Calculations on the (010) surface of CsHgBrI2 (space group P21/m) (10.1 Å film) with TASK yield an electron affinity (EA) of 3.31 eV.